Relaxed structures from a DFT study of the etch step (*C)3Si(OH) + H2O(g) + H2O(g) → (*C)2Si(OH)2 + *CH + H2O(g) (H2O breaking the Si-C back bond, with a second H2O as the proton's relay) on 4H-SiC(0001), with one H on each top Si atom

They can include metastable forms, forms that only their symmetry keeps from distorting, and reference structures, such as a clean host or a free molecule. Many lattices were held, and may come from another functional. Learned potentials proposed many of the starting structures, and made any amorphous part.

A slab (48 C, 28 H, 3 O and 48 Si atoms), relaxed in r2SCAN+rVV10 with the first 36 atoms held:
127
Lattice="10.6518 0 0 -5.3259 9.2248 0 0 0 27.5" pbc="T T F"
H 0 0 6
H 5.326 0 6
H 2.663 1.537 6
H 7.989 1.537 6
H 0 3.075 6
H 5.326 3.075 6
H -2.663 4.612 6
H 2.663 4.612 6
H 0 6.15 6
H 5.326 6.15 6
H -2.663 7.687 6
H 2.663 7.687 6
C 0 0 7.098
C 5.326 0 7.098
C 2.663 1.537 7.098
C 7.989 1.537 7.098
C 0 3.075 7.098
C 5.326 3.075 7.098
C -2.663 4.612 7.098
C 2.663 4.612 7.098
C 0 6.15 7.098
C 5.326 6.15 7.098
C -2.663 7.687 7.098
C 2.663 7.687 7.098
Si 3.551 0 7.729
Si 8.877 0 7.729
Si 0.888 1.537 7.729
Si 6.214 1.537 7.729
Si -1.775 3.075 7.729
Si 3.551 3.075 7.729
Si 0.888 4.612 7.729
Si 6.213 4.612 7.729
Si -1.775 6.15 7.729
Si 3.551 6.15 7.729
Si -4.438 7.687 7.729
Si 0.888 7.687 7.729
C 3.551 0 9.615
C 8.877 0 9.615
C 0.888 1.538 9.615
C 6.214 1.537 9.615
C -1.775 3.075 9.615
C 3.551 3.075 9.615
C 0.888 4.613 9.615
C 6.214 4.613 9.615
C -1.775 6.15 9.615
C 3.551 6.15 9.615
C -4.438 7.688 9.615
C 0.888 7.688 9.615
Si 0 0.001 10.244
Si 5.326 0 10.244
Si 2.663 1.538 10.243
Si 7.989 1.538 10.244
Si 0 3.075 10.244
Si 5.326 3.075 10.243
Si -2.663 4.612 10.245
Si 2.663 4.612 10.243
Si 0 6.15 10.244
Si 5.326 6.15 10.243
Si -2.663 7.687 10.244
Si 2.663 7.688 10.243
C 0 0.002 12.126
C 5.325 0 12.125
C 2.663 1.538 12.125
C 7.989 1.538 12.127
C 0 3.076 12.127
C 5.327 3.075 12.126
C -2.662 4.612 12.127
C 2.664 4.613 12.124
C 0 6.15 12.126
C 5.326 6.151 12.126
C -2.663 7.687 12.126
C 2.663 7.688 12.125
Si 1.775 0.001 12.759
Si 7.101 0 12.76
Si -0.888 1.539 12.763
Si 4.438 1.538 12.759
Si 1.776 3.075 12.76
Si 7.101 3.076 12.764
Si -0.887 4.613 12.763
Si 4.438 4.613 12.758
Si -3.55 6.149 12.762
Si 1.776 6.15 12.758
Si -0.888 7.687 12.76
Si 4.438 7.689 12.758
C 1.777 3.075 14.649
C 4.438 4.613 14.65
C 1.776 6.15 14.65
C 4.438 7.689 14.649
C 1.775 0 14.65
C 7.101 0 14.65
C -0.888 1.539 14.656
C 4.439 1.537 14.651
C 7.103 3.079 14.655
C -0.889 4.613 14.654
C 7.103 6.144 14.655
C -0.889 7.687 14.653
Si 0 0.001 15.269
Si 5.326 0 15.268
Si 2.663 1.538 15.267
Si 7.988 1.539 15.276
Si 0.002 3.077 15.276
Si 5.326 3.075 15.266
Si -2.656 4.61 15.279
Si 2.663 4.612 15.266
Si 0.001 6.149 15.267
Si 5.325 6.151 15.257
Si -2.665 7.687 15.265
Si 2.663 7.688 15.266
H 5.312 6.162 16.75
H 2.664 1.537 16.757
H 7.981 1.516 16.763
H 0.029 3.07 16.763
H 5.316 3.076 16.757
H 2.665 4.613 16.757
H 0.025 6.164 16.757
H -2.669 7.706 16.757
H 2.666 7.685 16.757
H -0.001 9.223 16.759
H 5.328 9.215 16.76
O -2.531 4.61 16.906
H 7.348 4.544 17.531
H -1.711 5.77 18.342
O 6.465 4.691 18.944
H 5.64 5.18 18.863
O -1.871 6.107 19.239
H -1.713 7.054 19.185
H 7.118 5.32 19.318

A slab (48 C, 28 H, 3 O and 48 Si atoms), relaxed in r2SCAN+rVV10 with the first 36 atoms held:
127
Lattice="10.6518 0 0 -5.3259 9.2248 0 0 0 27.5" pbc="T T F"
H 0 0 6
H 5.326 0 6
H 2.663 1.537 6
H 7.989 1.537 6
H 0 3.075 6
H 5.326 3.075 6
H -2.663 4.612 6
H 2.663 4.612 6
H 0 6.15 6
H 5.326 6.15 6
H -2.663 7.687 6
H 2.663 7.687 6
C 0 0 7.098
C 5.326 0 7.098
C 2.663 1.537 7.098
C 7.989 1.537 7.098
C 0 3.075 7.098
C 5.326 3.075 7.098
C -2.663 4.612 7.098
C 2.663 4.612 7.098
C 0 6.15 7.098
C 5.326 6.15 7.098
C -2.663 7.687 7.098
C 2.663 7.687 7.098
Si 3.551 0 7.729
Si 8.877 0 7.729
Si 0.888 1.537 7.729
Si 6.214 1.537 7.729
Si -1.775 3.075 7.729
Si 3.551 3.075 7.729
Si 0.888 4.612 7.729
Si 6.213 4.612 7.729
Si -1.775 6.15 7.729
Si 3.551 6.15 7.729
Si -4.438 7.687 7.729
Si 0.888 7.687 7.729
C 3.55 0 9.615
C 8.877 0 9.615
C 0.888 1.539 9.615
C 6.214 1.537 9.615
C -1.776 3.075 9.615
C 3.551 3.075 9.615
C 0.887 4.613 9.615
C 6.214 4.613 9.615
C -1.775 6.15 9.615
C 3.551 6.15 9.615
C -4.438 7.688 9.615
C 0.887 7.687 9.615
Si 0 0.002 10.243
Si 5.325 -0.001 10.244
Si 2.663 1.538 10.243
Si 7.989 1.538 10.244
Si 0 3.076 10.244
Si 5.327 3.075 10.243
Si -2.663 4.613 10.246
Si 2.663 4.613 10.242
Si -0.001 6.15 10.245
Si 5.326 6.15 10.243
Si -2.663 7.687 10.244
Si 2.663 7.688 10.242
C 0 0.003 12.125
C 5.325 -0.001 12.127
C 2.664 1.538 12.125
C 7.988 1.539 12.127
C 0.001 3.076 12.127
C 5.327 3.074 12.125
C -2.662 4.613 12.127
C 2.663 4.613 12.123
C 0 6.15 12.128
C 5.326 6.151 12.125
C -2.663 7.688 12.126
C 2.662 7.688 12.124
Si 1.776 0.001 12.757
Si 7.1 0.001 12.759
Si -0.888 1.54 12.76
Si 4.439 1.538 12.76
Si 1.776 3.076 12.759
Si 7.102 3.077 12.767
Si -0.888 4.613 12.767
Si 4.438 4.611 12.756
Si -3.549 6.149 12.762
Si 1.775 6.15 12.758
Si -0.888 7.687 12.764
Si 4.438 7.689 12.753
C 1.776 0.002 14.649
C 1.777 3.077 14.65
C 4.438 4.611 14.645
C 1.776 6.151 14.649
C 4.438 7.69 14.645
C 7.1 0.002 14.651
C -0.888 1.54 14.655
C 4.439 1.537 14.652
C 7.104 3.083 14.658
C -0.891 4.612 14.657
C -3.549 6.147 14.652
C -0.89 7.686 14.659
Si 0.001 0.003 15.248
Si 5.326 6.148 15.249
Si 5.325 0 15.27
Si 2.664 1.541 15.266
Si 7.987 1.542 15.274
Si 0.002 3.079 15.277
Si 5.328 3.076 15.271
Si -2.658 4.618 15.297
Si 2.665 4.614 15.263
Si 0 6.147 15.277
Si -2.667 7.686 15.271
Si 2.662 7.689 15.253
H 5.303 6.156 16.734
H -5.322 9.223 16.747
H 5.331 0.004 16.761
H 2.661 1.537 16.757
H 7.989 1.51 16.763
H 0.03 3.062 16.763
H 5.312 3.078 16.76
H 2.67 4.619 16.755
H 0.037 6.161 16.763
H -2.685 7.71 16.762
H 2.672 7.688 16.751
O -2.529 4.625 16.912
H 7.409 4.829 17.563
H 5.159 8.103 18.402
H 3.956 7.224 18.696
O 6.366 5.113 18.865
H 5.854 5.947 18.927
O 4.839 7.434 19.021
H 6.809 5.019 19.713

A slab (48 C, 28 H, 3 O and 48 Si atoms), relaxed in r2SCAN+rVV10 with the first 36 atoms held:
127
Lattice="10.6518 0 0 -5.3259 9.2248 0 0 0 27.5" pbc="T T F"
H 0 0 6
H 5.326 0 6
H 2.663 1.537 6
H 7.989 1.537 6
H 0 3.075 6
H 5.326 3.075 6
H -2.663 4.612 6
H 2.663 4.612 6
H 0 6.15 6
H 5.326 6.15 6
H -2.663 7.687 6
H 2.663 7.687 6
C 0 0 7.098
C 5.326 0 7.098
C 2.663 1.537 7.098
C 7.989 1.537 7.098
C 0 3.075 7.098
C 5.326 3.075 7.098
C -2.663 4.612 7.098
C 2.663 4.612 7.098
C 0 6.15 7.098
C 5.326 6.15 7.098
C -2.663 7.687 7.098
C 2.663 7.687 7.098
Si 3.551 0 7.729
Si 8.877 0 7.729
Si 0.888 1.537 7.729
Si 6.214 1.537 7.729
Si -1.775 3.075 7.729
Si 3.551 3.075 7.729
Si 0.888 4.612 7.729
Si 6.213 4.612 7.729
Si -1.775 6.15 7.729
Si 3.551 6.15 7.729
Si -4.438 7.687 7.729
Si 0.888 7.687 7.729
C 3.551 0 9.615
C 8.877 0 9.615
C 0.888 1.538 9.615
C 6.214 1.537 9.615
C -1.775 3.075 9.615
C 3.551 3.075 9.615
C 0.888 4.612 9.615
C 6.214 4.613 9.615
C -1.775 6.15 9.616
C 3.551 6.15 9.615
C -4.438 7.688 9.615
C 0.888 7.687 9.616
Si 0 0.001 10.244
Si 5.326 -0.001 10.244
Si 2.663 1.537 10.243
Si 7.989 1.537 10.244
Si 0 3.075 10.245
Si 5.326 3.075 10.243
Si -2.663 4.612 10.244
Si 2.663 4.613 10.243
Si 0 6.149 10.244
Si 5.326 6.15 10.243
Si -2.663 7.688 10.244
Si 2.663 7.688 10.244
C 0 0.001 12.126
C 5.325 -0.001 12.126
C 2.664 1.537 12.125
C 7.989 1.537 12.127
C 0.001 3.075 12.127
C 5.326 3.074 12.126
C -2.663 4.613 12.127
C 2.664 4.613 12.124
C 0 6.149 12.128
C 5.326 6.151 12.125
C -2.663 7.688 12.126
C 2.663 7.687 12.126
Si 1.775 0.001 12.762
Si 7.101 0 12.761
Si -0.887 1.537 12.764
Si 4.438 1.537 12.76
Si 1.777 3.075 12.759
Si 7.102 3.074 12.76
Si -0.887 4.612 12.763
Si 4.438 4.612 12.757
Si -3.551 6.151 12.759
Si 1.777 6.15 12.759
Si -0.888 7.687 12.762
Si 4.439 7.689 12.76
C 1.778 3.075 14.647
C 4.437 4.612 14.649
C 1.776 6.15 14.65
C 1.776 0.001 14.651
C 7.103 0.001 14.651
C -0.886 1.537 14.654
C 4.439 1.537 14.652
C 7.104 3.08 14.654
C -0.89 4.612 14.659
C -3.549 6.147 14.652
C -0.888 7.688 14.656
C 4.439 7.687 14.652
Si 0.002 0 15.283
Si 5.328 0.001 15.271
Si 2.662 1.538 15.276
Si 7.993 1.537 15.277
Si 0.005 3.07 15.274
Si 5.325 3.075 15.261
Si -2.658 4.615 15.252
Si 2.661 4.611 15.266
Si 0.003 6.152 15.268
Si 5.323 6.15 15.257
Si -2.664 7.692 15.272
Si 2.664 7.689 15.269
H 5.33 0.004 16.761
H 2.663 1.543 16.763
H 7.986 1.526 16.764
H 0.03 3.074 16.755
H 5.324 3.085 16.754
H 2.661 4.612 16.757
H 5.328 6.138 16.753
H 0.025 6.161 16.758
H -2.67 7.7 16.761
H 2.663 7.687 16.759
H 5.326 9.217 16.768
O -2.57 4.629 16.913
H 7.258 4.743 17.399
H -1.282 4.431 18.279
O 0.214 1.633 18.935
H -0.12 2.545 19.033
H -0.012 4.915 18.986
O -0.74 4.292 19.074
H 0.236 1.289 19.832

A slab (48 C, 28 H, 3 O and 48 Si atoms), relaxed in r2SCAN+rVV10 with the first 36 atoms held:
127
Lattice="10.6518 0 0 -5.3259 9.2248 0 0 0 27.5" pbc="T T F"
H 0 0 6
H 5.326 0 6
H 2.663 1.537 6
H 7.989 1.537 6
H 0 3.075 6
H 5.326 3.075 6
H -2.663 4.612 6
H 2.663 4.612 6
H 0 6.15 6
H 5.326 6.15 6
H -2.663 7.687 6
H 2.663 7.687 6
C 0 0 7.098
C 5.326 0 7.098
C 2.663 1.537 7.098
C 7.989 1.537 7.098
C 0 3.075 7.098
C 5.326 3.075 7.098
C -2.663 4.612 7.098
C 2.663 4.612 7.098
C 0 6.15 7.098
C 5.326 6.15 7.098
C -2.663 7.687 7.098
C 2.663 7.687 7.098
Si 3.551 0 7.729
Si 8.877 0 7.729
Si 0.888 1.537 7.729
Si 6.214 1.537 7.729
Si -1.775 3.075 7.729
Si 3.551 3.075 7.729
Si 0.888 4.612 7.729
Si 6.213 4.612 7.729
Si -1.775 6.15 7.729
Si 3.551 6.15 7.729
Si -4.438 7.687 7.729
Si 0.888 7.687 7.729
C 3.551 0 9.615
C 8.877 0 9.615
C 0.888 1.538 9.615
C 6.214 1.537 9.615
C -1.775 3.075 9.615
C 3.551 3.075 9.615
C 0.888 4.613 9.615
C 6.214 4.613 9.615
C -1.775 6.15 9.615
C 3.551 6.15 9.615
C -4.438 7.688 9.615
C 0.888 7.687 9.615
Si 0 0.001 10.244
Si 5.326 0 10.244
Si 2.663 1.537 10.243
Si 7.989 1.537 10.244
Si 0 3.075 10.244
Si 5.326 3.075 10.243
Si -2.663 4.613 10.243
Si 2.663 4.613 10.243
Si 0 6.15 10.244
Si 5.326 6.151 10.243
Si -2.663 7.688 10.244
Si 2.663 7.688 10.244
C 0 0.001 12.126
C 5.326 0 12.126
C 2.664 1.537 12.125
C 7.989 1.537 12.126
C 0 3.076 12.127
C 5.326 3.075 12.125
C -2.663 4.613 12.126
C 2.664 4.613 12.123
C 0 6.15 12.127
C 5.326 6.151 12.126
C -2.663 7.688 12.126
C 2.663 7.688 12.125
Si 1.776 0 12.76
Si -0.888 1.538 12.761
Si 4.438 1.537 12.76
Si 1.777 3.075 12.758
Si 7.101 3.074 12.758
Si -0.887 4.613 12.761
Si 4.438 4.613 12.757
Si -3.55 6.151 12.759
Si 1.777 6.151 12.76
Si -0.887 7.688 12.763
Si 4.438 7.688 12.76
Si 1.775 9.224 12.762
C 1.777 3.076 14.648
C 4.437 4.613 14.649
C 1.777 6.151 14.647
C 1.777 0 14.651
C 7.102 0 14.651
C -0.887 1.537 14.653
C 4.439 1.538 14.652
C 7.103 3.078 14.651
C -0.89 4.612 14.657
C -3.547 6.145 14.653
C -0.887 7.689 14.653
C 4.439 7.687 14.652
Si 5.328 -0.001 15.281
Si 2.663 1.538 15.268
Si 7.988 1.534 15.272
Si 0.004 3.073 15.265
Si 5.324 3.076 15.257
Si -2.657 4.611 15.25
Si 2.66 4.615 15.268
Si 0.005 6.154 15.274
Si 5.325 6.15 15.261
Si -2.66 7.688 15.274
Si 2.662 7.688 15.28
Si -5.324 9.224 15.27
H 5.328 0.003 16.767
H 2.658 1.545 16.759
H 7.985 1.526 16.761
H 0.026 3.061 16.756
H 5.329 3.088 16.752
H 2.662 4.611 16.758
H 5.326 6.14 16.754
H 0.022 6.152 16.754
H -2.666 7.7 16.762
H 2.664 7.684 16.766
H -5.323 9.221 16.759
O -2.563 4.601 16.911
H 7.263 4.517 17.402
H -1.255 4.757 18.277
O 0.717 7.294 18.945
H -0.088 4.115 19.033
H 0.211 6.465 19.036
O -0.708 4.849 19.076
H 0.71 7.678 19.826

A slab (48 C, 28 H, 3 O and 48 Si atoms), relaxed in r2SCAN+rVV10 with the first 36 atoms held:
127
Lattice="10.6518 0 0 -5.3259 9.2248 0 0 0 27.5" pbc="T T F"
H 0 0 6
H 5.326 0 6
H 2.663 1.537 6
H 7.989 1.537 6
H 0 3.075 6
H 5.326 3.075 6
H -2.663 4.612 6
H 2.663 4.612 6
H 0 6.15 6
H 5.326 6.15 6
H -2.663 7.687 6
H 2.663 7.687 6
C 0 0 7.098
C 5.326 0 7.098
C 2.663 1.537 7.098
C 7.989 1.537 7.098
C 0 3.075 7.098
C 5.326 3.075 7.098
C -2.663 4.612 7.098
C 2.663 4.612 7.098
C 0 6.15 7.098
C 5.326 6.15 7.098
C -2.663 7.687 7.098
C 2.663 7.687 7.098
Si 3.551 0 7.729
Si 8.877 0 7.729
Si 0.888 1.537 7.729
Si 6.214 1.537 7.729
Si -1.775 3.075 7.729
Si 3.551 3.075 7.729
Si 0.888 4.612 7.729
Si 6.213 4.612 7.729
Si -1.775 6.15 7.729
Si 3.551 6.15 7.729
Si -4.438 7.687 7.729
Si 0.888 7.687 7.729
C 3.55 0 9.615
C 8.876 0 9.615
C 0.888 1.538 9.614
C 6.213 1.537 9.615
C -1.775 3.075 9.616
C 3.551 3.075 9.615
C 0.888 4.612 9.615
C 6.214 4.612 9.615
C -1.775 6.15 9.616
C 3.551 6.15 9.615
C -4.438 7.688 9.615
C 0.888 7.687 9.614
Si 0 0.001 10.244
Si 2.663 1.537 10.243
Si 7.989 1.538 10.244
Si 0 3.075 10.244
Si 5.326 3.075 10.244
Si -2.663 4.612 10.245
Si 2.663 4.612 10.244
Si 0 6.15 10.245
Si 5.327 6.15 10.244
Si -2.663 7.687 10.245
Si 2.663 7.687 10.243
Si 0 9.224 10.243
C 0 0.001 12.125
C 2.663 1.538 12.124
C 7.989 1.538 12.127
C 0.001 3.076 12.127
C 5.326 3.075 12.126
C -2.662 4.613 12.128
C 2.663 4.613 12.125
C 0 6.149 12.127
C 5.327 6.151 12.126
C -2.664 7.687 12.128
C 2.663 7.687 12.124
C 0 9.223 12.125
Si 1.775 0 12.76
Si -0.886 1.539 12.76
Si 4.438 1.537 12.756
Si 1.776 3.075 12.76
Si 7.101 3.077 12.763
Si -0.887 4.612 12.767
Si 4.438 4.614 12.759
Si -3.55 6.149 12.766
Si 1.775 6.149 12.76
Si -0.888 7.686 12.762
Si 4.438 7.688 12.759
Si 1.775 9.224 12.756
C 7.101 0 14.649
C 4.438 1.537 14.646
C 1.777 3.075 14.65
C 1.776 6.15 14.649
C 4.438 7.689 14.649
C 1.775 0 14.651
C -0.887 1.539 14.654
C 7.103 3.081 14.657
C -0.889 4.613 14.656
C 4.438 4.614 14.651
C -3.548 6.144 14.657
C -0.888 7.686 14.656
Si 0 -0.001 15.268
Si 5.325 0 15.256
Si 2.662 1.538 15.264
Si 7.989 1.539 15.252
Si 0.002 3.078 15.276
Si 5.324 3.076 15.26
Si -2.654 4.615 15.295
Si 2.663 4.613 15.27
Si 0.002 6.148 15.277
Si 5.327 6.151 15.271
Si -2.666 7.686 15.274
Si 2.664 7.685 15.265
H 7.996 1.504 16.748
H 5.306 3.06 16.749
H 5.329 0.011 16.753
H 2.67 1.537 16.757
H 0.029 3.061 16.762
H 2.663 4.613 16.76
H 0.031 6.163 16.763
H 5.312 6.16 16.758
H -2.669 7.712 16.762
H 2.662 7.693 16.757
H 5.325 9.223 16.759
O -2.517 4.606 16.912
H 7.392 4.63 17.567
H 7.078 1.619 18.371
H 5.642 1.32 18.772
O 6.287 4.521 18.822
H 6.263 3.558 19.015
O 6.428 1.794 19.066
H 6.612 4.94 19.625

A slab (48 C, 28 H, 3 O and 48 Si atoms), relaxed in r2SCAN+rVV10 with the first 36 atoms held:
127
Lattice="10.6518 0 0 -5.3259 9.2248 0 0 0 27.5" pbc="T T F"
H 0 0 6
H 5.326 0 6
H 2.663 1.537 6
H 7.989 1.537 6
H 0 3.075 6
H 5.326 3.075 6
H -2.663 4.612 6
H 2.663 4.612 6
H 0 6.15 6
H 5.326 6.15 6
H -2.663 7.687 6
H 2.663 7.687 6
C 0 0 7.098
C 5.326 0 7.098
C 2.663 1.537 7.098
C 7.989 1.537 7.098
C 0 3.075 7.098
C 5.326 3.075 7.098
C -2.663 4.612 7.098
C 2.663 4.612 7.098
C 0 6.15 7.098
C 5.326 6.15 7.098
C -2.663 7.687 7.098
C 2.663 7.687 7.098
Si 3.551 0 7.729
Si 8.877 0 7.729
Si 0.888 1.537 7.729
Si 6.214 1.537 7.729
Si -1.775 3.075 7.729
Si 3.551 3.075 7.729
Si 0.888 4.612 7.729
Si 6.213 4.612 7.729
Si -1.775 6.15 7.729
Si 3.551 6.15 7.729
Si -4.438 7.687 7.729
Si 0.888 7.687 7.729
C 3.548 0.001 9.619
C 0.891 1.536 9.617
C 6.212 1.54 9.62
C -1.773 3.075 9.61
C 3.554 3.075 9.624
C 0.891 4.614 9.617
C 6.212 4.609 9.621
C 3.548 6.148 9.619
C -1.773 6.153 9.602
C 0.885 7.695 9.616
C 6.21 7.679 9.617
C 3.553 9.221 9.602
Si 7.994 1.53 10.227
Si 0.002 3.075 10.24
Si -2.657 4.62 10.228
Si -0.001 6.155 10.235
Si -2.664 7.683 10.239
Si 2.662 7.691 10.238
Si 5.324 9.22 10.234
Si 5.319 0.008 10.255
Si 2.666 1.539 10.256
Si 5.326 3.075 10.267
Si 2.666 4.61 10.255
Si 5.32 6.141 10.256
C 5.313 0.015 12.148
C 2.665 1.54 12.146
C 8.002 1.523 12.095
C 0 3.076 12.121
C -2.647 4.628 12.096
C 2.667 4.609 12.146
C 5.314 6.134 12.149
C -0.003 6.161 12.109
C -2.668 7.678 12.116
C 2.659 7.696 12.115
C 5.321 9.215 12.109
C 5.343 3.074 12.176
Si -0.881 1.529 12.742
Si 7.161 3.076 12.708
Si -0.879 4.623 12.746
Si 1.767 6.163 12.737
Si -3.561 9.211 12.737
Si 7.094 0.007 12.756
Si 4.434 1.554 12.824
Si 1.767 3.075 12.774
Si 4.435 4.594 12.824
Si 7.095 6.142 12.76
Si -0.897 7.692 12.76
Si 4.43 7.681 12.757
C -0.875 1.52 14.63
C 7.299 3.082 14.564
C -0.87 4.635 14.632
C 1.733 6.197 14.602
C 4.411 7.674 14.648
C -3.597 9.177 14.603
C 7.077 0.018 14.651
C 4.365 1.53 14.747
C 1.746 3.075 14.673
H 6.234 3.098 14.74
C 4.367 4.616 14.749
C 7.082 6.125 14.655
C -0.917 7.7 14.651
Si 5.307 9.201 15.246
Si 5.303 0.003 15.299
Si 2.548 1.468 15.282
Si 8.021 1.518 15.251
Si -0.027 3.077 15.264
Si -2.614 4.633 15.267
Si 2.549 4.68 15.284
Si 5.309 6.145 15.298
Si -0.014 6.177 15.255
Si -2.693 7.677 15.26
Si 2.636 7.695 15.252
Si 4.655 3.071 15.781
H 8.069 1.485 16.74
H 3.512 3.07 16.727
H 0.032 6.181 16.741
H -2.708 7.723 16.747
H 2.625 7.676 16.743
H 5.321 9.212 16.738
H 2.405 1.316 16.754
H -0.041 3.056 16.752
H 2.406 4.831 16.756
H 5.332 6.21 16.787
H 0.013 9.17 16.788
O 5.874 3.063 16.902
O -2.467 4.65 16.896
H 7.483 4.229 17.412
H 5.597 2.985 17.823
H 7.827 2.319 18.545
O 7.365 2.895 19.168
H 8.058 3.251 19.732

A slab (48 C, 28 H, 3 O and 48 Si atoms), relaxed in r2SCAN+rVV10 with the first 36 atoms held:
127
Lattice="10.6518 0 0 -5.3259 9.2248 0 0 0 27.5" pbc="T T F"
H 0 0 6
H 5.326 0 6
H 2.663 1.537 6
H 7.989 1.537 6
H 0 3.075 6
H 5.326 3.075 6
H -2.663 4.612 6
H 2.663 4.612 6
H 0 6.15 6
H 5.326 6.15 6
H -2.663 7.687 6
H 2.663 7.687 6
C 0 0 7.098
C 5.326 0 7.098
C 2.663 1.537 7.098
C 7.989 1.537 7.098
C 0 3.075 7.098
C 5.326 3.075 7.098
C -2.663 4.612 7.098
C 2.663 4.612 7.098
C 0 6.15 7.098
C 5.326 6.15 7.098
C -2.663 7.687 7.098
C 2.663 7.687 7.098
Si 3.551 0 7.729
Si 8.877 0 7.729
Si 0.888 1.537 7.729
Si 6.214 1.537 7.729
Si -1.775 3.075 7.729
Si 3.551 3.075 7.729
Si 0.888 4.612 7.729
Si 6.213 4.612 7.729
Si -1.775 6.15 7.729
Si 3.551 6.15 7.729
Si -4.438 7.687 7.729
Si 0.888 7.687 7.729
C 8.875 0.002 9.618
C 0.888 1.539 9.611
C 6.214 1.537 9.618
C 3.557 3.076 9.621
C 8.874 3.076 9.618
C 0.89 4.612 9.613
C 6.213 4.613 9.62
C -1.776 6.148 9.618
C 3.55 6.149 9.612
C 0.889 7.687 9.613
C 6.212 7.686 9.613
C -1.777 9.224 9.611
Si 0.001 0.001 10.239
Si 2.664 1.538 10.24
Si 7.987 1.54 10.246
Si 0.001 3.075 10.239
Si 2.665 4.613 10.247
Si 7.986 4.613 10.248
Si 0.003 6.15 10.241
Si 5.321 6.151 10.248
Si -2.666 7.687 10.242
Si 2.664 7.685 10.244
Si -0.003 9.222 10.239
Si 5.334 3.074 10.252
C 0.001 0.003 12.112
C 2.664 1.54 12.116
C 7.986 1.539 12.144
C -0.001 3.076 12.117
C -2.666 4.619 12.146
C 2.666 4.611 12.127
C 0.004 6.151 12.119
C 5.315 6.151 12.127
C -2.668 7.687 12.119
C 2.666 7.684 12.122
C -0.005 9.22 12.117
C 5.344 3.073 12.154
Si 1.774 0.003 12.75
Si -0.877 4.617 12.748
Si -0.879 1.535 12.75
Si 4.434 1.527 12.755
Si 1.774 3.075 12.759
Si 7.121 3.082 12.756
Si 4.437 4.614 12.777
Si 1.778 6.148 12.768
Si 7.077 6.168 12.774
Si -0.894 7.683 12.754
Si 4.441 7.694 12.772
Si 1.768 9.206 12.755
C 1.769 0.007 14.635
C 4.414 1.509 14.64
C 9.761 1.535 14.637
C 1.758 3.074 14.635
C -0.886 4.617 14.636
C 4.427 4.582 14.65
C 7.035 6.182 14.645
C -0.903 7.68 14.642
C 4.447 7.719 14.645
C 1.759 9.169 14.623
C 7.078 3.041 14.74
C 1.762 6.137 14.653
Si 8.013 1.4 15.24
Si -2.612 4.792 15.237
Si 0.007 -0.001 15.26
Si 2.637 1.539 15.253
Si 5.232 3.048 15.265
Si -0.006 3.073 15.265
Si 2.662 4.622 15.307
Si 0.006 6.161 15.267
Si 2.7 7.619 15.334
Si -2.687 7.7 15.263
Si -0.005 9.203 15.256
Si 5.168 6.148 15.437
H 7.357 3.207 15.817
H 3.665 6.189 16.249
H 0.014 0.037 16.75
H 7.996 1.441 16.73
H 2.649 1.542 16.744
H -2.642 7.745 16.746
H 0.007 9.219 16.747
H 5.274 3.018 16.755
H -0.012 3.07 16.752
H 2.546 4.422 16.781
H 0 6.155 16.754
H 2.519 7.9 16.789
O -2.6 4.685 16.874
O 5.8 6.069 16.989
H 7.272 5.178 17.23
H 5.136 6.076 17.715
H 3.155 6.286 18.19
O 3.82 6.146 18.88
H 3.58 5.306 19.285
